r2SCAN meta-GGA run on ordered Cd0.25Zn0.75S0.5Se0.5 (Amm2, #38), point defect As(S) (next to 2 Cd and 2 Zn), 12.5% As finished: lattice parameter a = 3.966 Å, b-axis length = 8.016 Å, cell length c = 11.43 Å, avg. dopant–NN distance (4 neighbors) = 2.477 Å, relative variation of the volume per atom = 0.699 %
DFT (PBEsol) run on CrMn2InN (Cmmm) finished: lattice parameter a = 5.439 Å, b-axis length = 5.509 Å, cell length c = 3.874 Å
r2SCAN meta-GGA run on SrSnP2O8 (P-3) finished: lattice parameter a = 4.871 Å, cell length c = 7.463 Å
r2SCAN meta-GGA run on Sc2S3 (P-1, #2), point defect Br(S) (site 2 of 6), 1 in 24 finished: lattice parameter a = 6.411 Å, b-axis length = 6.404 Å, cell length c = 12.30 Å, avg. dopant–NN distance (4 neighbors) = 2.840 Å, relative variation of the volume per atom = 0.456 %
r2SCAN meta-GGA run on pilsenite (Bi4Te3) (R-3m), I substituting for Te (6-fold site), 1 in 12 finished: lattice parameter a = 4.506 Å, cell length c = 43.26 Å, avg. dopant–NN distance (6 neighbors) = 3.406 Å, relative variation of the volume per atom = 0.768 %
r2SCAN meta-GGA run on Cu2YMg2Ge2 (R-3m, #166), point defect As(Ge), 1 in 14 finished: lattice parameter a = 4.211 Å, cell length c = 24.34 Å, avg. dopant–NN distance (3 neighbors) = 2.447 Å, relative variation of the volume per atom = -0.212 %
HSE06 hybrid DFT run on cubic CaSiO3 perovskite, point defect Pb(Ca), 12.5% Pb finished: lattice parameter a = 3.585 Å, avg. dopant–NN distance (12 neighbors) = 2.585 Å, relative variation of the volume per atom = 1.527 %
HSE06 hybrid DFT run on thortveitite (Sc2Si2O7), point defect Pd(Sc), 10% Pd finished: lattice parameter a = 6.510 Å, b-axis length = 8.495 Å, cell length c = 4.687 Å, avg. dopant–NN distance (6 neighbors) = 2.132 Å, relative variation of the volume per atom = -0.121 %